Calculated properties

[AM05] Ba2GeTe2F2 (P-4m2), neutral Ba vacancy, 28-atom cell, from the pure elements (remark: doubtful: it includes the strain energy of another functional's geometry): formation enthalpy = 4.15 eV
[PBEsol] Cu₄TlS₃ (No. 123), neutral sulfur vacancy (VS) (8-fold site), 32-atom simulation cell, with respect to the elemental phases: formation enthalpy = 2.14 eV
[HSE06] TiNbZnSn (No. 47), neutral niobium vacancy (VNb), 32-atom simulation cell, with respect to the elemental phases (remark: doubtful: it includes the strain energy of another functional's geometry): formation enthalpy = 1.02 eV
[r²SCAN] ordered CsNa₀.₅Li₁.₅As (No. 6), neutral antisite sodium on the arsenic sublattice (NaAs) (next to 4 Li and 2 Na), 32-atom simulation cell, with respect to the elemental phases: formation enthalpy = 4.31 eV
[HSE06] HfTiMoNi (No. 99), neutral hafnium vacancy (VHf), 32-atom simulation cell, with respect to the elemental phases (remark: doubtful: it includes the strain energy of another functional's geometry): formation enthalpy = 3.80 eV
[TM] ordered Sn₀.₄Ge₀.₃Si₀.₃ (No. 8), neutral tin vacancy (VSn) (next to 4 Ge), 30-atom simulation cell, with respect to the elemental phases (remark: doubtful: it includes the strain energy of another functional's geometry): formation enthalpy = 0.23 eV
[PBEsol] Pd₇B₃ (No. 186), neutral palladium vacancy (VPd) (site 3 of 3), Pd-rich limit, 40-atom supercell: formation enthalpy = 1.57 eV
[r²SCAN] Ti₅MoZn₄ (No. 123), neutral antisite molybdenum on the titanium sublattice (MoTi) (site 3 of 3), 40-atom simulation cell, with respect to the elemental phases: formation enthalpy = 0.37 eV
[PET-OMAD-S+D3(BJ) (machine-learned potential)] HfZr₂S₆ (No. 164), neutral sulfur vacancy (VS) (next to 3 S and 4 Zr), 36-atom simulation cell, with respect to the elemental phases: formation enthalpy = 0.89 eV
[SevenNet-0 (machine-learned potential)] LaPd2Al2 (P4/nmm), neutral Pd-on-Al antisite (4-fold site), 30-atom cell, from the pure elements: formation enthalpy = 0.38 eV
[r2SCAN+D3(BJ)-ATM] Hg₃Zn₃S₂Se₄ (No. 156), neutral sulfur vacancy (VS) (next to 4 Hg), 48-atom simulation cell, with respect to the elemental phases: formation enthalpy = 1.29 eV
[r²SCAN] NiAg₂Cu₅ (No. 47), neutral carbon interstitial (Cᵢ), 32-atom simulation cell, with respect to the elemental phases: formation enthalpy = 1.20 eV
[r²SCAN] ordered In₀.₁Al₀.₉Sb (No. 1), neutral antisite indium on the aluminum sublattice (InAl) (site 4 of 9), 40-atom simulation cell, with respect to the elemental phases: formation enthalpy = 0.11 eV
[HSE06] Ca2Mn2O2SSe (P1), neutral Mn vacancy (9-fold site), 32-atom cell, from the pure elements: formation enthalpy = 4.33 eV
[PBEsol] Mg₂Sc₃GaO₈ (No. 8), neutral scandium vacancy (VSc) (site 3 of 3), 28-atom simulation cell, with respect to the elemental phases: formation enthalpy = 13.72 eV
[optPBE-vdW] La₂Ag₃Zn₄In (No. 115), neutral antisite lanthanum on the zinc sublattice (LaZn) (site 1 of 3), 30-atom simulation cell, with respect to the elemental phases (remark: doubtful: it includes the strain energy of another functional's geometry): formation enthalpy = 1.24 eV